Simulation summary

| compound | space group | system | functional | remark | result |
|---|---|---|---|---|---|
| BiSbS2Te | P2/m | - | r2SCAN+D3(BJ) | - | formation energy per atom -0.27 eV per atom |
| Rb2SF4Cl2 | I4/mmm | on the lattice of Cs2SF4Cl2 | GGA-PBEsol | - | calculated minimum vertical band gap 2.342 eV |
| LiAlO2 | I-42d | - | CAM-B3LYP | - | calculated bandgap energy 10.35 eV |
| ScHfSnN | P-6m2 | - | HSE06 | doubtful: it includes the strain energy of another functional's geometry | formation energy per atom -1.24 eV per atom |
| H3SBr | R3m | -3% [1-100] uniaxial strain | HSE06+D3 | - | atomic volume 15.9 Å3/atom |
| Te2AsPCl2 | Pm | - | rVV10 | - | atomic volume 26.6 Å3/atom |
| HfNbSe4 | P2/m | - | r2SCAN+D3(BJ) | - | density ρ 6.954 g/cm3; average nearest-neighbor distance 2.619 Å; unit cell dimension a 6.202 Å; unit cell dimension b 3.604 Å; c lattice constant 6.274 Å; conventional unit cell angle β 90.12 deg |
| LaCo2Al2B | P4/mmm | - | optB88-vdW | - | net spin moment 0.17 μ_B/atom |
| Ta5Pb | Cmmm | - | r²SCAN | - | atomic volume 18.8 Å3/atom |
| ordered Ga0.625Al0.375Sb | Amm2 | - | TM | doubtful: it includes the strain energy of another functional's geometry | formation energy per atom -0.06 eV per atom |
| ordered AlP0.2As0.8 | I-4m2 | - | GGA-PBEsol | - | calculated minimum vertical band gap 1.453 eV |
| TiRuAl4 | Amm2 | - | GGA-PBEsol | - | electrical resistivity at 300 K 19.8 μΩ-cm |
| Nb6InSn | Pm-3 | -2% uniaxial strain along [001] | GGA-PBEsol | - | density of states within about 0.2 eV of the Fermi energy 1.424 states/eV per atom; σ (uniaxial, tension positive) -3.964 GPa |
| Pb2Sb2O7 | C2/m | - | LDA | doubtful | electron effective mass 0.50 m0 |
| BaMgSe2 | P63/mmc | - | GGA-PBEsol | without LO-TO splitting | maximum zone-center phonon frequency (no LO-TO splitting) 274 cm^-1 |
| Ba2ZrGeO6 | Fm-3m | - | GGA-PBEsol | - | atomic volume 13.1 Å3/atom |